Calculated properties

1. low-density a-InGaZnO<sub>4</sub> (ρ = 4.75 g/cm³), O atom (bonded to 2 In and 1 Zn at 1.94 to 2.08 Å), pristine structure from quench run 8: HSE06 on r2SCAN geometries (remark: such values missed their lab check; a learned potential made the glass) ¹⁷O quadrupole coupling C_Q (eQV_zz/h) 5.14 MHz